DFT results

formula  system  theory  remark  activation barrier (from the adsorbed state) [eV]  transition-state energy (relative to the separated reactants) [eV]  reverse barrier [eV]  overall barrier (largest rise from any state to a later one) [eV]
SiO2 (amorphous, F coverage 4.1 nm⁻²)  etch step (*O)2SiF2 + HCl(g) → (*O)SiClF2 + *OH (HCl breaking the Si-O back bond; once the site has reacted with 1 HF), attack on the 1.60 Å bond of the Si with pre-reaction bonds to F (1.56, 1.57 Å) and O (1.60, 1.60 Å), in a cell of 1.45 nm²  RPBE//r²SCAN+rVV10  r2SCAN+rVV10 missed its lab check on barriers; one patch of a glass that a learned potential made; one site of one small amorphous model; the surface is metastable, as it has a lower form  1.59  1.63  1.26  1.63